BiAg$_{5}$Se$_{6}$ [#12] by r²SCAN -> real relative permittivity (n² − k²) at 633 nm -0.82, imaginary relative permittivity (2nk) at 633 nm 6.9
CuRh$_{2}$Zr$_{3}$ [#123] by r²SCAN -> real relative permittivity (n² − k²) at 633 nm -9.1, imaginary relative permittivity (2nk) at 633 nm 14
PtMgCa$_{4}$ [#216] by r²SCAN -> real relative permittivity (n² − k²) at 633 nm -9.8, imaginary relative permittivity (2nk) at 633 nm 7.9
BiGa$_{3}$Pd$_{4}$Sr$_{2}$ [#115] by r²SCAN -> real relative permittivity (n² − k²) at 633 nm -13, imaginary relative permittivity (2nk) at 633 nm 11